DFT results

## dolomite calcium magnesium dicarbonate [R3̄], Ca vacancy defect (Vac_Ca)
r2SCAN with HSE06 band edges results
unpaired electrons (charge -1): 1
unpaired electrons (charge -2): 0.00

## CdKSb [P4/nmm], Cd self-interstitial (Cdᵢ)
r2SCAN+rVV10 with HSE06 band edges results
remark: further charges may be stable
unpaired electrons (charge +1): 1
unpaired electrons (charge 0): 0.00

## 2H-WS2 [P63/mmc], In on W's site
r2SCAN+rVV10 with HSE06 band edges results
remark: further charges may be stable
unpaired electrons (charge 0): 1

## hafnium(IV) sulfide (HfS₂) [R3̄m], N dopant on a S site (N_S), on the 6c site with fractional coordinates (0, 0, 0.21)
r2SCAN+rVV10 with HSE06 band edges results
remark: further charges may be stable
unpaired electrons (charge 0): 1
unpaired electrons (charge -1): 0.00

## aragonite (calcium carbonate), Na dopant on a Ca site (Na_Ca)
r2SCAN with HSE06 band edges results
remark: further charges may be stable
unpaired electrons (charge 0): 1
unpaired electrons (charge -1): 0.00

## O₈P₂W [C2/m], N dopant on an O site (N_O), Wyckoff position 4i (0.37, 0, 0.19)
r2SCAN+rVV10 with HSE06 band edges results
unpaired electrons (charge +1): 2
unpaired electrons (charge 0): 1
unpaired electrons (charge -1): 0.00

## double perovskite Ba₂O₆SbY, W dopant on a Sb site (W_Sb)
r2SCAN with HSE06 band edges results
remark: further charges may be stable
unpaired electrons (charge +1): 0.00
unpaired electrons (charge 0): 1
unpaired electrons (charge -1): 2

## La₂O₅S₂Ti₂ [I4/mmm], O vacancy defect (Vac_O), Wyckoff position 8g (0, 0.5, 0.09)
r2SCAN with HSE06 band edges results
remark: further charges may be stable; By its imaginary polar vibration the perfect crystal would distort at 0 K, and these numbers are for the undistorted form
unpaired electrons (charge +2): 0.00
unpaired electrons (charge +1): 1

## BaHfN₂ [P4/nmm], Hf antisite on the Ba site (Hf_Ba)
r2SCAN with HSE06 band edges results
remark: further charges may be stable
unpaired electrons (charge +2): 0.00
unpaired electrons (charge +1): 1

## wolframite-type magnesium wolframate, O self-interstitial (Oᵢ)
r2SCAN with HSE06 band edges results
unpaired electrons (charge +2): 0.00
unpaired electrons (charge +1): 1
unpaired electrons (charge 0): 0.00
unpaired electrons (charge -2): 0.00

## NaO₂Pr [I4₁/amd], Cl dopant on an O site (Cl_O)
r2SCAN with HSE06 band edges results
remark: further charges may be stable
unpaired electrons (charge +1): 0.00
unpaired electrons (charge 0): 1

## Sr2P6O17 [P21], Sr vacancy, site 2a at 0.19 0 0.38
r2SCAN with HSE06 band edges results
unpaired electrons (charge 0): 0.00
unpaired electrons (charge -1): 1
unpaired electrons (charge -2): 0.00

## Dy₂S₄Zn [Pnma], Li dopant on a Zn site (Li_Zn)
r2SCAN with HSE06 band edges results
remark: further charges may be stable
unpaired electrons (charge 0): 1
unpaired electrons (charge -1): 0.00

## rubidium chloroplatinate (Rb₂PtCl₆) [Fm3̄m], Li at an interstitial site (Liᵢ)
r2SCAN+rVV10 with HSE06 band edges results
remark: further charges may be stable
unpaired electrons (charge +1): 0.00
unpaired electrons (charge 0): 1

## MgS₃Zn₂ [Imm2], S vacancy defect (Vac_S), 4d site at (0, 0.17, 0.26)
r2SCAN with HSE06 band edges results
unpaired electrons (charge +2): 0.00
unpaired electrons (charge 0): 0.00
unpaired electrons (charge -1): 1
unpaired electrons (charge -2): 0.00

## BaTi5O11 [P21/c], interstitial Ti
r2SCAN with HSE06 band edges results
remark: further charges may be stable
unpaired electrons (charge +4): 0.00
unpaired electrons (charge +3): 1
unpaired electrons (charge +1): 1
unpaired electrons (charge 0): 0.00

## O1-nickel(IV) oxide, Ni vacancy defect (Vac_Ni)
r2SCAN+rVV10 with HSE06 band edges results
remark: further charges may be stable
unpaired electrons (charge +1): 5
unpaired electrons (charge 0): 4
unpaired electrons (charge -1): 3
unpaired electrons (charge -2): 2

## barium zirconium oxide (BaZrO₃) [I4/mcm], K dopant on a Ba site (K_Ba)
r2SCAN with HSE06 band edges results
unpaired electrons (charge +1): 0.00
unpaired electrons (charge 0): 1
unpaired electrons (charge -1): 0.00

## Ga₂MgN₄Si [I4̄2m], Ga vacancy defect (Vac_Ga)
r2SCAN with HSE06 band edges results
unpaired electrons (charge -2): 1
unpaired electrons (charge -3): 0.00

## AgRbSe₄ [P2₁2₁2₁], P dopant on a Se site (P_Se), on the 4a site, fractional coordinates 0.14, 0.36, 0.82
r2SCAN+rVV10 with HSE06 band edges results
unpaired electrons (charge +1): 0.00
unpaired electrons (charge 0): 1
unpaired electrons (charge -1): 0.00

## Bi2OS2 [P4/nmm], S on Bi's site, site 2c at 0.25 0.25 0.63
r2SCAN+rVV10 with HSE06 band edges results
unpaired electrons (charge +1): 0.00
unpaired electrons (charge 0): 1
unpaired electrons (charge -1): 0.00

## 3R-MoTe2 [R3m], Re on Mo's site
r2SCAN+rVV10 with HSE06 band edges results
unpaired electrons (charge +1): 0.00
unpaired electrons (charge 0): 1

## zinc-blende GeSi, Zn dopant on a Ge site (Zn_Ge)
r2SCAN with HSE06 band edges results
remark: further charges may be stable
unpaired electrons (charge 0): 0.00
unpaired electrons (charge -1): 1
unpaired electrons (charge -2): 0.00

## chalcopyrite BeGeN₂, Be antisite on the Ge site (Be_Ge)
r2SCAN with HSE06 band edges results
unpaired electrons (charge -1): 1
unpaired electrons (charge -2): 0.00